Computed values

compound  space group  system  method  remark  result
Ru4CoMnTa2  P4/mmm  -  r2SCAN  -  gain of a spin spiral over the lowest collinear order 0.0 meV per magnetic atom; twist of the spin spiral 0 ° per nm; angle from collinear of the spiral's nearest spins that turn 0.00 °; share of a twist's cost that competing couplings take away 60 %
Ni3Co2B2  C2/c  -  r2SCAN  the magnetic order is undecided  net magnetic moment 0.45 μB/atom
AuTlS2(150) surface  Cmcm  -  r2SCAN  perhaps lowered by a distortion  surface energy 0.16 J/m2
InHf  Pbcm  NM calculation  r2SCAN  -  formation energy -0.23 eV/atom